Calculated properties

crystal & theory & result \\
\hline
P4/mbm Hf3Ge2(100) on Cmcm TiSi2(010) & r2SCAN+rVV10 & work of interfacial separation 3.82 J/m^2; minimum interfacial distance 2.49 Å; work function of Hf3Ge2 minus that of TiSi2 -0.258 eV \\
Fm-3m Mg2Sn(110) on R-3m Ba3Nb2O8(01-12) & r2SCAN+rVV10 with HSE06 band edges & valence-band offset (Mg2Sn minus Ba3Nb2O8) 4.38 eV; conduction-band offset (Mg2Sn minus Ba3Nb2O8) -1.76 eV \\